First-principles data

P migration along the Σ5 (310)[001] symmetric tilt grain boundary in fcc Ir
functional: GGA-PBEsol
remark: the same calculation in r2SCAN missed its lab check
E(substitutional P) − E(most stable P state there): 0.75 eV
interstitial or interstitialcy P defect energy, with the most stable P state there as zero: 0.00 eV